Computed values

When C on Si's site near the interface of Al2O3 on 4H-SiC(0001) (0.6 Å into the 4H-SiC from interface 2, the C face, (000-1), of 4H-SiC against Al2O3, at a site bonded to 4 C) is calculated with DFT-HSE06 (remark: one site in one model), the total spin magnetic moment (q = -2) is 0.00 μ_B, the shortest bond distance from the C atom, to a neighboring C, charge state -2 is 1.571 Å and the IAO partial charge on C (charge state -2) is 0.11 e.
We ran DFT-HSE06 on an O vacancy near the interface of SiO2 on Si(110) (0.7 Å into the amorphous SiO2 from interface 1, at a site bonded to 2 Si) (remark: one site in one model) and found that its total spin magnetic moment (q = 0) is 0.00 μ_B and its R_min(Si-Si) across the vacancy (charge 0) is 2.53 Å.
We ran DFT-HSE06 on near-interface Hf_Al in an a-HfO2/a-Al2O3 stack (5.1 Å from interface 1 in a-Al2O3, coordinated by 5 O) (remark: one site in one model) and found that its total spin magnetic moment (q = +1) is 0.00 μ_B, its distance from the Hf atom to its nearest bonded neighbor, O, in the +1 charge state is 1.912 Å and its IAO partial charge on Hf (charge state +1) is 1.66 e.
When H_i near the interface of In0.5Ga0.5P grown pseudomorphically on GaAs(001) (0.4 Å into the GaAs layer from interface 1, coordination 1 P (q = +1) and 1 Ga (q = -1)) is calculated with DFT-HSE06 (remark: one site in one model; its depth differs with its charge), the total spin magnetic moment (q = -1) is 0.00 μ_B, the distance from the H atom to its nearest bonded neighbor, Ga, in the -1 charge state is 1.693 Å and the IAO partial charge on H (charge state -1) is -0.20 e.
When V_Ge near the SiO2/Si0.75Ge0.25(110) interface with Si0.75Ge0.25 coherently strained to Si (6.8 Å from interface 1 on the Si0.75Ge0.25 side, at a site with 1 Ge and 3 Si nearest neighbours) is calculated with DFT-HSE06 (remark: one site in one model), the total spin magnetic moment (q = -2) is 0.00 μ_B and the R_min(Si-Si) across the vacancy (charge -2) is 2.59 Å.
We ran DFT-HSE06 on an adatom of Mg on free-standing monolayer 2H-MoSe2 (remark: such sites, shapes and spins missed their lab check) and found that its net magnetic moment from spin at q = +2 is 0.0 μ_B, its shortest Mg–Se interatomic distance at charge +2 is 2.51 Å, its height of magnesium above the surface atomic plane of the 2D layer (charge state +2) is 1.56 Å, its q_Bader(Mg), charge state +2 is 1.62 e, its net magnetic moment from spin at q = +1 is 1 μ_B and its shortest Mg–Se interatomic distance at charge +1 is 2.73 Å.
When an N dangling bond (backed by two Si) with Se in place of the N near the interface of Si3N4 on the polar faces of Al0.25Ga0.75N (amorphous Si3N4 on Al0.25Ga0.75N(000-1) (N face), interface no. 2, 1.8 Å from the interface into the Si3N4) is calculated with DFT-HSE06 (remark: one site in one model), the total spin magnetic moment (q = 0) is 0.00 μ_B, the distance from the Se atom to its nearest bonded neighbor, Si, in the 0 charge state is 2.243 Å and the IAO partial charge on Se (charge state 0) is -0.29 e.
We ran DFT-HSE06 on O_i near the SiO2/Al0.25Ga0.75N interfaces (polar faces of Al0.25Ga0.75N) (0.5 Å into the amorphous SiO2 from interface 2, the N face, (000-1), of Al0.25Ga0.75N against SiO2, bonded to 1 Ga + 1 Si at charge +2, bonded to 1 Ga + 1 Si at charge -2) (remark: one site in one model; the defect moves or rebonds away from this site) and found that its total spin magnetic moment (q = +2) is 2 μ_B, its distance from the O atom to its nearest bonded neighbor, Si, in the +2 charge state is 1.586 Å, its IAO partial charge on O (charge state +2) is -0.85 e and its largest local magnetic moment by Hirshfeld analysis, on O, charge state +2 is 0.91 μ_B.